compound & space group & functional & remark & mixing energy relative to Sr3NSb and Mg3NSb in the Pm-3m structure [meV per atom] \\
\hline
tetragonal SrMg2NSb & No. 123 & r²SCAN & doubtful: the cell and its end members may not have kept one structure & 127.1 \\